Simulation summary

crystal, space group, system, method, remark, result
V3RuRh4, Amm2, -, HSE06, "doubtful: a missing or small moment may come from starting with too little spin, or none", density of states within about 0.4 eV of the Fermi level 0.674 states/eV per atom
Ag2InNiF8, "P2/m, #10", -, HSE06, -, density of states within about 0.4 eV of the Fermi level 0.115 states/eV per atom; spin polarisation near the Fermi level 99.72 %; largest spin moment on one atom 1.644 μB
LaRh2P2, "P4/nmm, #129", "neutral La vacancy, 40-atom cell", r2SCAN, -, density of states within about 0.4 eV of the Fermi level 0.545 states/eV per atom
LaAu5, "P6/mmm, #191", "Zn atom occupying an Au lattice site (6-fold site), 6.67% Zn", r2SCAN+D4, -, density of states within about 0.4 eV of the Fermi level 0.545 states/eV per atom
HfPt3Se6Te2, "P3m1, #156", -, r2SCAN+D3(BJ), -, density of states within about 0.4 eV of the Fermi level 0.249 states/eV per atom
In3Al2N3As2, "Cm, #8", "neutral In vacancy (site 2 of 3), 30-atom cell", PBEsol, -, density of states within about 0.4 eV of the Fermi level 0.274 states/eV per atom
Ti3MoSi4, Cmc21, -, PBEsol, -, density of states within about 0.4 eV of the Fermi level 0.586 states/eV per atom
Nb14VPt, "P4/mmm, #123", "neutral Pt antisite on the Nb site (site 2 of 5), 32-atom cell", r2SCAN+D3(BJ), -, density of states within about 0.4 eV of the Fermi level 0.887 states/eV per atom